Task: estimate the r²SCAN result for Ti₄FeCo intermetallic [P4/mmm, no. 123].
Answer: heat of formation -0.2 eV per atom

Task: estimate the r²SCAN result for Cs₂NaSnOF₅ [I4mm, no. 107].
Answer: heat of formation -2.8 eV per atom

Q: What does r2SCAN+rVV10 give for La₆P₅S [C2/m, no. 12]?
A: The heat of formation is -2.0 eV per atom.

Q: What does r²SCAN give for Y₈SiSe₃S₄ [R3̄m, no. 166]?
A: The heat of formation is -2.0 eV per atom.

Task: estimate the r2SCAN+U result for copper platinum chromium oxide (CuPtCrO₆) [C2/c, no. 15].
Answer: heat of formation -1.0 eV per atom

Q: What does r²SCAN give for lanthanum manganese iridium phosphide (La₂MnIr₄P₃) [P4̄m2, no. 115]?
A: The heat of formation is -1.0 eV per atom.

Task: estimate the r2SCAN+rVV10 result for BaSbCl [P21/m].
Answer: heat of formation -2.0 eV per atom

Task: estimate the r²SCAN result for RbKPtC2 [P3m1].
Answer: heat of formation -0.2 eV per atom

Task: estimate the r²SCAN result for francium lead oxide (Fr₂PbO₃) [Cmcm, no. 63].
Answer: heat of formation -1.3 eV per atom

Q: What does r²SCAN give for nickel zinc boride (Ni₂ZnB) [C2/m, no. 12]?
A: The heat of formation is -0.3 eV per atom.

Q: What does r2SCAN+rVV10 give for gold tin selenide (AuSn₂Se₄) [Cc, no. 9]?
A: The heat of formation is -0.3 eV per atom.

Q: What does r²SCAN give for lanthanum palladium oxide (La₅Pd₂O₁₂) [C2/m, no. 12]?
A: The heat of formation is -2.6 eV per atom.

Task: estimate the r²SCAN result for Pt₁₅ZnSn₄ intermetallic [P4/mmm, no. 123].
Answer: heat of formation -0.4 eV per atom

Task: estimate the r2SCAN+U result for Ba4Sm2Cu2O9 [P-4n2].
Answer: heat of formation -2.7 eV per atom

Q: What does r²SCAN give for Ca₂ZnAl₃ intermetallic [Cm, no. 8]?
A: The heat of formation is -0.3 eV per atom.

Q: What does r²SCAN give for ZrSiSb [P4/nmm, no. 129]?
A: The heat of formation is -0.6 eV per atom.

Task: estimate the r²SCAN result for V₂NiRh intermetallic [I4/mmm, no. 139].
Answer: heat of formation -0.3 eV per atom

Task: estimate the r²SCAN result for Rh₉Ir₂Zn intermetallic [P4/mmm, no. 123].
Answer: heat of formation -0.1 eV per atom

Task: estimate the r2SCAN+rVV10 result for C₆H₆N₄NiS₂ [P2₁2₁2₁, no. 19].
Answer: heat of formation 0.0 eV per atom

Task: estimate the r²SCAN result for copper zinc molybdenum oxide (CuZnMo₂O₈) [P1, no. 1].
Answer: heat of formation -1.8 eV per atom

Q: What does r²SCAN give for Zr₃Mn₈Al intermetallic [P3m1, no. 156]?
A: The heat of formation is -0.2 eV per atom.

Task: estimate the r2SCAN+U result for calcium manganese aluminum oxide (Ca₄Mn₃AlO₁₀) [Pm, no. 6].
Answer: heat of formation -2.8 eV per atom

Q: What does r2SCAN+rVV10 give for PdC6N4H8Cl2 [P-1]?
A: The heat of formation is -0.1 eV per atom.

Q: What does r2SCAN+rVV10 give for KPdH₂Cl₈ [P1̄, no. 2]?
A: The heat of formation is -0.8 eV per atom.